Computed values

Compound  Symmetry  System  Functional  Computed energy band gap [eV]  measured
CdHgSSe  R3m  -  DFT-PBEsol  0.0  -
WTe$_{2}$ (tungsten telluride)  -  sheet, parallel-stacked bilayer, Te on top of Te  LDA (VWN)  1.1  -
LuYO3  P3m1  -  DFT-PBEsol  4.0  -
ordered Cd$_{0.5}$Zn$_{0.5}$Te  P3m1  -  DFT-PBE  0.8  -
ordered InTe$_{0.5}$Se$_{0.5}$  -  sheet, two stacked monolayers, same orientation, selenium over hollow sites  DFT-PBE  0.8  -
ZrSSe  -  sheet, two layers, turned 180°, Se over S  DFT (LDA)  0.3  -
ordered ZnSe$_{0.5}$Te$_{0.25}$S$_{0.25}$  Pm  superlattice with 1/1 periodicity  PBE0  2.6  -
Li$_{2}$Al$_{3}$Ag$_{3}$ intermetallic  Pmmm  superlattice with 1/1 periodicity  DFT-PBEsol  0.0  -
Sr$_{2}$ScReO$_{6}$ (strontium scandium rhenium oxide)  Fm$\bar{3}$m  -  AM05  0.0  -
Sr$_{2}$HfTaO$_{6}$ (strontium hafnium tantalum oxide)  P4/mmm  superlattice with 1/1 periodicity  RPBE  0.0  -
ordered Zr$_{0.5}$Ti$_{0.5}$Si  P2$_{1}$/m  -  DFT-PBE  0.0  -
SSeTa  R3m  superlattice with 4/4 periodicity  rev-vdW-DF2  0.0  SSeTa (phase not stated): band gap = 0 eV (a metal, no gap)